With AM05, we obtain for Sr2Ca2AsPBr2 (space group I4/mmm) (remark: doubtful: it includes the strain energy of another functional's geometry) an energy of mixing from SrCaAsBr and SrCaPBr in the P4/mmm structure of -0.200 meV/atom.